First-principles data

Compound, Symmetry, Case, Theory, Remark, Result
uncovered In0.5Ga0.5As(110) substrate, -, "recoil ejection of In from the surface, kick 50° from the outward normal at a random open azimuth to the In atom with 3 In-As bonds to the surface, 0.71 Å below the highest atom, 1.46 nm² cell at 0 K, single trajectory after a 9.646 eV recoil", r²SCAN molecular dynamics, "may be off, as the trajectory didn't conserve energy well", force pulling the In back (at 21.21 fs) 1.30 eV/Å; force pulling the In back (at 40.77 fs) 0.94 eV/Å; force pulling the In back (at 63.86 fs) 0.63 eV/Å; force pulling the In back (at 87.7 fs) 0.48 eV/Å; force pulling the In back (at 114.83 fs) 0.09 eV/Å; force pulling the In back (at 139.7 fs) 0.12 eV/Å
free monolayer of h-BN, -, "one impact of a neutral 50 eV Ar atom, incident at 30° from the normal, on a line that passes 1.61 Å from B at the top and 0.39 Å from N at the top, slab at 0 K, at the moment of the greatest force on the projectile", PBEsol on r²SCAN geometries, "not checked against measurements; one trajectory, not a mean", potential energy (relative to the slab at rest and the projectile far away) 15.53 eV
(2×1) oxygen-covered W(110) surface at half-monolayer coverage in threefold sites, -, "reaction H2S → SH* + H* (dissociative adsorption), A = 1.13 nm² per surface cell", transition-state theory on r²SCAN+rVV10, this method missed its lab check on barriers, "log10 of the rate constant of crossing the barrier in s⁻¹ (from the adsorbed state, 100 °C) 10.1; log10 of the rate constant of crossing the barrier in s⁻¹ (from the adsorbed state, 200 °C) 10.6; log10 of the rate constant of crossing the barrier in s⁻¹ (from the adsorbed state, 300 °C) 10.8; log10 of the rate constant of crossing the barrier in s⁻¹ (from the adsorbed state, 400 °C) 11.0"
"adsorbed H atom on N-precovered Ir(111), N precoverage 3.7 × 10¹⁴ cm⁻²", -, in-plane cell area 1.61 nm², rev-vdW-DF2, this method missed its lab check on clean surfaces, formation energy (against H2(g)) -0.48 eV
Al2O3 on InGa3Zn2O8 (both amorphous), -, "O atom (bonded to 1 Al at 1.76 Å, 1 Zn at 2.00 Å and 1 In at 2.11 Å; 2.4 Å from the defect's centre; 1.8 Å into the amorphous InGa3Zn2O8 from the interface) at N on O's site with added H (charge +4; spin moment 2 μB; 0.4 Å into the amorphous InGa3Zn2O8 from the interface) in a stack", PBEsol ΔSCF on HSE06 geometries, atoms' shifts narrowly missed their lab check; one small model of the interface; the mean of any spin-split line; includes a wider rearrangement of the stack; an unsure alignment, core-level O 1s binding-energy shift (relative to the mean line inside the amorphous InGa3Zn2O8 without the defect) 0.00 eV
a free-standing (101) film of 6 cation layers cut from tetragonal (P42/nmc) Hf0.5Zr0.5O2, -, "indexed on a 3.6 × 3.6 × 5.2 Å cell, Hf and Zr in alternate planes, bare, doped with 1 Ba for Hf and 1 O vacancy per 45 Å² cell, dopants in the second cation layer", r²SCAN+rVV10, not checked against measurements; the doped film is only metastable, mean change on doping in the bond vectors of cation layer 1 (counted from the face near the dopants) 0.54 Å; mean change on doping in the bond vectors of cation layer 2 (counted from the face near the dopants) 0.54 Å; mean change on doping in the bond vectors of cation layer 3 (counted from the face near the dopants) 0.28 Å; mean change on doping in the bond vectors of cation layer 4 (counted from the face near the dopants) 0.10 Å; mean change on doping in the bond vectors of cation layer 5 (counted from the face near the dopants) 0.04 Å; mean change on doping in the bond vectors of cation layer 6 (counted from the face near the dopants) 0.05 Å
polar orthorhombic HfO2, No. 29, "Ta_{Hf}-Y_{Hf} complex, charge +1, spin 1/2, about C1 symmetry, nucleus: Hf with 7 O at 2.03 to 2.28 Å, 4.53 Å from the atom with the most spin", DFT-HSE06, the electron may be partly the host's own; the isotropic part lacks core polarization, principal ¹⁷⁷Hf hyperfine value (smallest in size) 0.28 MHz; principal ¹⁷⁷Hf hyperfine value (middle in size) 0.44 MHz; principal ¹⁷⁷Hf hyperfine value (largest in size) 6.48 MHz
InP, -, "In_{P} defect, net spin moment: 1 μB for charge -1, 0 μB for charge -2", DFT-r2SCAN, one charge would lose its carrier to a band; such values missed their lab check, "relaxation energy (charge -1, from the geometry of charge -2) 0.20 eV; Huang Rhys factor (charge -1, from the geometry of charge -2) 16; effective phonon energy (charge -1, along the -1/-2 configuration coordinate) 12 meV; relaxation energy (charge -2, from the geometry of charge -1) 0.21 eV; Huang Rhys factor (charge -2, from the geometry of charge -1) 16; effective phonon energy (charge -2, along the -1/-2 configuration coordinate) 12 meV"